Simulation summary

Formula & Symmetry & Case & Theory & Remark & Result \\
\hline
Mn$_{3}$Co$_{5}$Ni$_{2}$ & No. 123 & (110) facet, 3.4 Å thick layer & PBEsol+SOC & not the ground state & density of states within about 0.2 eV of the Fermi energy 1.168 states/eV per atom; largest local spin magnetic moment μ$_{spin}$ 3.674 μ_B; largest orbital moment magnitude on any atom 0.084 μ_B \\
ordered ScTe$_{0.5}$Se$_{0.5}$ & No. 166 & - & r2SCAN+D3(BJ) & - & density of states within about 0.2 eV of the Fermi energy 0.560 states/eV per atom; average band velocity magnitude at E$_{F}$ 3.291 10⁵ m/s \\
In$_{6}$GaSn$_{2}$ & No. 12 & - & mBEEF & doubtful & density of states within about 0.2 eV of the Fermi energy 0.390 states/eV per atom \\
Pt$_{2}$Zn$_{4}$AlSi & No. 187 & (11$\bar{2}$0) facet, 4.2 Å thick layer & r²SCAN & - & density of states within about 0.2 eV of the Fermi energy 0.408 states/eV per atom \\
Hf4AuGaN2 & P-6m2 & - & GGA-PBEsol & - & density of states within about 0.2 eV of the Fermi energy 0.368 states/eV per atom; VRH shear modulus G 96.61 GPa; Hill Young's modulus E$_{H}$ 245.7 GPa; elastic modulus C$_{11}$ 297.3 GPa; elastic modulus C$_{12}$ 98.78 GPa; elastic modulus C$_{13}$ 129.7 GPa \\
W2RuPt & I4/mmm & - & rev-vdW-DF2 & - & density of states within about 0.2 eV of the Fermi energy 0.469 states/eV per atom; average band velocity magnitude at E$_{F}$ 6.759 10⁵ m/s \\
Y$_{2}$InSn$_{2}$ & No. 127 & (100) facet, 15.4 Å thick layer & HSE & doubtful & density of states within about 0.2 eV of the Fermi energy 0.324 states/eV per atom \\
Ti$_{2}$Pd$_{2}$Ag & - & slab model of the (100) surface, thickness t ≈ 15 Å (ordered-cell indices), Ni substitution at the outermost Pd sites & GGA-PBEsol & - & density of states within about 0.2 eV of the Fermi energy 1.098 states/eV per atom; DOS spin polarization near E$_{F}$ 4.85 %; largest local spin magnetic moment μ$_{spin}$ 0.455 μ_B \\
CSi$_{7}$ & No. 12 & - & vdW-DF-cx & - & density of states within about 0.2 eV of the Fermi energy 0.388 states/eV per atom \\
CaPdIn$_{2}$ & - & slab model of the (001) surface, slab thickness of about 8 Å & GGA-PBEsol & - & density of states within about 0.2 eV of the Fermi energy 0.689 states/eV per atom \\
Ba$_{3}$SnN & No. 194 & (11$\bar{2}$0) facet, 7.6 Å thick layer & GGA-PBEsol & - & density of states within about 0.2 eV of the Fermi energy 0.948 states/eV per atom \\
ScNi$_{8}$P$_{2}$ & No. 12 & (001) facet, 6.7 Å thick layer & r2SCAN+rVV10 & - & density of states within about 0.2 eV of the Fermi energy 0.612 states/eV per atom \\
BaCuGe$_{3}$ & No. 107 & (100) facet, 4.5 Å thick layer & PBEsol+SOC & - & density of states within about 0.2 eV of the Fermi energy 0.603 states/eV per atom \\
Y$_{3}$Co$_{2}$ & - & slab model of the (0001) surface, slab thickness of about 12 Å & GGA-PBEsol & - & density of states within about 0.2 eV of the Fermi energy 0.733 states/eV per atom \\
SrMgAu$_{2}$Zn$_{2}$ & No. 164 & (11$\bar{2}$0) facet, 9.0 Å thick layer & r²SCAN & - & density of states within about 0.2 eV of the Fermi energy 0.437 states/eV per atom \\
Ti$_{2}$TaNbC$_{4}$ & No. 99 & (110) facet, 4.4 Å thick layer & GGA-PBEsol & - & density of states within about 0.2 eV of the Fermi energy 0.387 states/eV per atom \\